Computed values

* Al2Tl2Sr [I4/mmm, #139]: r2SCAN+rVV10 ΔH_f -0.1 eV/atom
* Al6CaKSi2 [P4/mmm, #123]: PBE calculated density 2.16 g cm⁻³, cohesive energy per atom 3.35 eV/atom, total density of states (TDOS) at E_F 0.19 per eV per atom